DFT results

r²SCAN+rVV10 gives diamond(100)-(2×1), with one H on each dimer atom, after adsorbing 1.0 O per nm² (1.01 nm² supercell) (remark: a rebuilt layer, which a real surface needn't reach; from a provisional projection) an average O–C ICOHP of added O bonded to 2 C of -11.69 eV and an average O–C ICOBI of added O atoms coordinated to 2 C of 0.94.